Simulation summary

r²SCAN+U+rVV10 predicts that Mn2IBrCl2 in R3m has an elastic constant C11 of 63.3 GPa, an elastic constant C12 of 20.4 GPa, an elastic constant C13 of 9.3 GPa, an elastic constant C33 of 24.7 GPa, an elastic constant C44 of 6.2 GPa and an elastic constant C14 of -1.5 GPa.

r2SCAN meta-GGA gives CrSi (chromium monosilicide) in No. 129 an elastic constant C11 of 332 GPa, an elastic constant C12 of 173 GPa, an elastic constant C13 of 151 GPa, an elastic constant C33 of 467 GPa, an elastic constant C44 of 211 GPa and an elastic constant C66 of 202 GPa.

r2SCAN meta-GGA predicts that Y3AgZn8 in No. 160 has an elastic constant C11 of 127 GPa, an elastic constant C12 of 56.5 GPa, an elastic constant C13 of 53.6 GPa, an elastic constant C33 of 130 GPa, an elastic constant C44 of 29.6 GPa and an elastic constant C14 of -10.2 GPa.

r2SCAN meta-GGA gives Bi2MgTiO6 in P1 an elastic constant C11 of 171 GPa, an elastic constant C12 of 21.3 GPa, an elastic constant C13 of 49.1 GPa, an elastic constant C22 of 174 GPa, an elastic constant C23 of 51.6 GPa and an elastic constant C33 of 59.5 GPa.

r2SCAN meta-GGA predicts that RuOF2 in P21/c has an elastic constant C46 of 5.5 GPa.

r2SCAN meta-GGA gives TiTaFeRu in No. 99 an elastic constant C11 of 382 GPa, an elastic constant C12 of 126 GPa, an elastic constant C13 of 135 GPa, an elastic constant C33 of 339 GPa, an elastic constant C44 of 83.6 GPa and an elastic constant C66 of 89.2 GPa.

r²SCAN+rVV10 predicts that Ca2ZnSb in No. 38 has an elastic constant C44 of 24.1 GPa, an elastic constant C55 of 35.4 GPa and an elastic constant C66 of 42.5 GPa.

r2SCAN meta-GGA gives MgNb2O6 (magnesium niobate) in No. 60 an elastic constant C44 of 79.3 GPa, an elastic constant C55 of 98.5 GPa and an elastic constant C66 of 69.6 GPa.

r²SCAN+rVV10 predicts that BaCaN in R3m has an elastic constant C11 of 74.6 GPa, an elastic constant C12 of 24.5 GPa, an elastic constant C13 of 5.7 GPa, an elastic constant C33 of 49.8 GPa, an elastic constant C44 of 2.2 GPa and an elastic constant C14 of -1.0 GPa.

r²SCAN+rVV10 predicts that La3AsTe2 in No. 12 has an elastic constant C11 of 106 GPa, an elastic constant C12 of 33.1 GPa, an elastic constant C13 of 49.6 GPa, an elastic constant C22 of 106 GPa, an elastic constant C23 of 49.7 GPa and an elastic constant C33 of 88.9 GPa.

r2SCAN meta-GGA gives Zr2TaC2 in No. 15 an elastic constant C46 of 24.8 GPa.

r2SCAN meta-GGA gives Hf2AgGa3 in No. 8 an elastic constant C46 of -1.6 GPa.